First-principles data

Calculations on a Zn atom (with a share of the trapped electrons; neighbours O at 2.08, 2.08, 2.08 and 2.30 Å; nearest metal Zn at 2.53 Å; 1.79 Å from the defect) at an O vacancy with one H 3.5 Å away (charge -1; as H on metal; the missing O was bonded to 3 In and 1 Zn; the metals nearest to the vacant site are Zn at 1.5 Å, Zn at 1.7 Å, Zn at 1.8 Å, Zn at 2.4 Å and Zn at 3.2 Å) in amorphous InGaZnO4 with r2SCAN (remark: such values missed their lab check; a learned potential made the glass; metals trap two of the electrons, and in HSE06 such forms are almost never as stable as charge +1; includes a lasting rearrangement of the glass) yield a C_Q(⁶⁷Zn) of 13.7 MHz and a ηQ of 0.32.
Calculations on a substitutional Co impurity in diamond (C) (charge state -1, S = 1, approximately C_3v symmetry) with PBEsol on HSE06 geometries yield a summed spin population Σρ(C) of 0.99 electrons and a summed spin population Σρ(Co) of 1.01 electrons.
With ωB97M-V//ωB97X-D3(BJ), we obtain for the gas-phase protolysis Pt(CH3)3Cp + CH3SH → Pt(CH3S)(CH3)2Cp + CH4 (remark: this method missed its lab check on activation energies) a 298 K activation enthalpy for the singlet channel measured from the separated-reactant asymptote of 145.4 kJ/mol.
With PBEsol, we obtain for interstitial Br in θ-Al2O3 [C2/m] (in the lowest form on its migration path) (remark: not checked against measurements) a lowest principal value of the elastic dipole tensor for q = +1, EF = E_VBM (positive = expansive) of 9.1 eV, a second-largest principal value of the elastic dipole tensor Pij at q = +1 with the Fermi level at the valence band edge (positive sign for expansion) of 18.3 eV and an elastic dipole tensor, max. principal value (q = +1, EF at VBM, > 0 for expansion) of 42.9 eV.